Simulation summary

PBEsol gives Bi substituting for W in WMoS4 [P-6m2] (1 in 4) (remark: doubtful: it includes the strain energy of another functional's geometry) a substitutional energy of 6.7 eV. PET-OMat-S+D3(BJ) (machine-learned potential) gives a tin-for-gallium substitution in ordered Ga0.5Al1.5O3 [R3] (substituted fraction x = 1/4) a substitutional energy of 2.5 eV. r2SCAN+D3(BJ) predicts that Cl substituting for Se (site 4 of 6) in HfTaSe3Te [Pm] (1 in 12) has a substitutional energy of -0.2 eV. PET-OMAD-S (machine-learned potential) gives an arsenic-for-selenium substitution (next to 3 Sn) in TaSnSe4 (tantalum tin selenide) [P-3m1] (substituted fraction x = 1/16) (remark: doubtful: it includes the strain energy of another functional's geometry) a substitutional energy of 1.3 eV. r2SCAN predicts that a tin-for-indium substitution (next to 1 S and 3 Te) in In2STe2 [Cm] (substituted fraction x = 1/12) (remark: doubtful: it includes the strain energy of another functional's geometry) has a substitutional energy of 1.3 eV. PBEsol predicts that a hafnium-for-lanthanum substitution in La-Ag-Pb compound LaAgPb5 [P4/mmm] (substituted fraction x = 1/4) has a substitutional energy of 2.9 eV. PBE predicts that an aluminum-for-gallium substitution (next to 2 As and 2 P) in ordered GaP0.75As0.25 [P-4m2] (substituted fraction x = 1/16) (remark: doubtful: it includes the strain energy of another functional's geometry) has a substitutional energy of -0.4 eV. optB88-vdW predicts that a gallium-for-germanium substitution in CaGeHgSe3 [P-6] (substituted fraction x = 1/6) (remark: doubtful: it includes the strain energy of another functional's geometry) has a substitutional energy of -0.9 eV. r2SCAN gives a cobalt-for-indium substitution in delafossite copper indium oxide (substituted fraction x = 1/7) a substitutional energy of 1.9 eV. r2SCAN predicts that Bi substituting for S (site 2 of 2) in Zn2SSe [R3m] (1 in 8) has a substitutional energy of 3.7 eV. PBEsol gives a germanium-for-gallium substitution in ScInGa2O6 (scandium indium gallium oxide) [P-3m1] (substituted fraction x = 1/6) a substitutional energy of 1.7 eV. PBE predicts that Al substituting for Ga (next to 4 P) in Ga3P2As [P3m1] (1 in 12) (remark: doubtful) has a substitutional energy of -0.4 eV. PBE gives Si substituting for Ga in Ga2AlAs3 [Imm2] (1 in 10) (remark: doubtful: it includes the strain energy of another functional's geometry) a substitutional energy of 1.6 eV. PBEsol predicts that a substitutional antimony atom in trigonal selenium (substituted fraction x = 1/27) (remark: doubtful: it includes the strain energy of another functional's geometry) has a substitutional energy of -0.3 eV. RPBE predicts that Sn substituting for Ge in WGeSi [I4mm] (1 in 9) (remark: doubtful: it includes the strain energy of another functional's geometry) has a substitutional energy of 1.2 eV. r2SCAN+rVV10 gives a bismuth-for-lead substitution in MgPbSeTe [R3m] (substituted fraction x = 1/7) a substitutional energy of 1.5 eV. PET-MAD-S 1.6 (machine-learned potential) gives N substituting for B in CrB-type NbB [Cmcm] (1 in 14) a substitutional energy of 1.5 eV. MACE-MPA-0 (machine-learned potential) predicts that Bi substituting for Al in hcp Al [P63/mmc] (1 in 48) has a substitutional energy of 1.5 eV. r2SCAN gives a chlorine-for-selenium substitution (4-fold site) in CsAg4Se3 (cesium silver selenide) [P4/mmm] (substituted fraction x = 1/12) a substitutional energy of -1.4 eV. BLYP gives a molybdenum-for-tungsten substitution in Na2SnWO6 (sodium tin tungsten oxide) [R-3] (substituted fraction x = 1/4) (remark: doubtful: it includes the strain energy of another functional's geometry) a substitutional energy of 1.2 eV. PBE predicts that Al substituting for In (site 4 of 4) in In4P3As [R3m] (1 in 16) has a substitutional energy of -0.6 eV. PBE+D2 gives a carbon-for-nitrogen substitution in δ-titanium mononitride (substituted fraction x = 1/16) (remark: doubtful: it includes the strain energy of another functional's geometry) a substitutional energy of 1.6 eV. r2SCAN+D3(BJ) predicts that S substituting for O (site 1 of 4) in CdSn5O6 [Pmm2] (1 in 12) has a substitutional energy of 2.3 eV. PBEsol predicts that Cu substituting for Au in AuSb2 [Pa-3] (1 in 8) has a substitutional energy of 0.4 eV. r2SCAN predicts that a gallium-for-silicon substitution in CdNa2O4Si [C2221] (substituted fraction x = 1/4) has a substitutional energy of 6.2 eV. RPBE gives an oxygen-for-nitrogen substitution (next to 3 Sc and 3 Y) in Y2Sc3N5 (yttrium scandium nitride) [C2/m] (substituted fraction x = 1/15) (remark: doubtful: it includes the strain energy of another functional's geometry) a substitutional energy of -3.1 eV. MACE-MPA-0 (machine-learned potential) predicts that Ga substituting for In (site 1 of 3) in ScIn3O6 [R3] (1 in 9) has a substitutional energy of -0.4 eV. PBE gives an oxygen-for-carbon substitution in C2Hf5N3 [C2/m] (substituted fraction x = 1/6) (remark: doubtful: it includes the strain energy of another functional's geometry) a substitutional energy of -3.1 eV. PET-OMat-S (machine-learned potential) gives Sb substituting for Si (site 1 of 2) in GeSi3O8 [C2] (1 in 12) a substitutional energy of 6.4 eV. PET-OMat-S (machine-learned potential) predicts that a cadmium-for-lithium substitution in Li2PbTa2O7 (lithium lead tantalum oxide) [I4/mmm] (substituted fraction x = 1/4) has a substitutional energy of 3.5 eV. PBE+D3(BJ) gives a silicon-for-aluminum substitution in AlAs2Ga2P [I-4m2] (substituted fraction x = 1/5) (remark: doubtful: it includes the strain energy of another functional's geometry) a substitutional energy of 1.7 eV. PBEsol predicts that a zinc-for-indium substitution (site 2 of 2) in B2InN3 [P3m1] (substituted fraction x = 1/8) has a substitutional energy of -2.1 eV.